Computed values

compound & space group & system & functional & remark & result \\
\hline
SO2 & Aea2 & at 2 GPa & HSE06+D3 & - & calculated band-gap energy 4.09 eV \\
rhombohedral PtGa2SnO6 & R3, no. 146 & - & PBEsol & without LO-TO splitting & highest-frequency Γ mode without LO–TO splitting 557 cm-1 \\
tetragonal MgGa2Te4 & P-42m, no. 111 & - & LDA & - & lowest photon energy hν with α ≥ 10 μm⁻¹ 1.778 eV; reflectance at 589 nm 32.59 %; refractive index n (λ = 589 nm) 3.484; Im(ñ) at 589 nm 0.753; refractive index n (λ = 193 nm) 1.277; Im(ñ) at 193 nm 2.300 \\
tetragonal FeNiLi2 & P4mm, no. 99 & - & optPBE-vdW & - & orbital contribution to the magnetic moment of the most magnetic element 0.084 μ_B \\
orthorhombic BaLaCuS2Se & Cmcm, no. 63 & - & PET-OMat-S (machine-learned potential) & - & mean atomic volume 27.0 Å³ per atom \\
tetragonal Co2NiGa3 & P4/mmm, no. 123 & -0.5% (001) biaxial strain & OFR2 & - & mean atomic volume 11.5 Å³ per atom \\
rhombohedral SrNiBr6 & R-3, no. 148 & - & AM05 & - & mean atomic volume 27.6 Å³ per atom \\
MgScTi4Ni6 & I4/mmm & -1.6% uniaxial strain along [110] & PBEsol & - & calculated band-gap energy 0.00 eV \\
orthorhombic stannous bromide & Pnma, no. 62 & ε = +3% along [001], all other strain components zero & rSCAN & - & electron band mass 0.64 m₀ \\
rhombohedral CB4Cl6O & R3m, no. 160 & - & BEEF-vdW & - & calculated smallest direct gap 4.251 eV \\
hexagonal SrPdCu4 & P-6m2, no. 187 & -1.5% (0001) biaxial strain & PBEsol & - & strain energy Es 5.002 meV atom⁻¹; average in-plane stress (tensile positive) -2.731 GPa \\
orthorhombic ScGa2 & Cmcm, no. 63 & - & GAM & doubtful: it relaxed to a cell whose proportions differ from the given one's by over 8% & ΔHf -0.52 eV per atom \\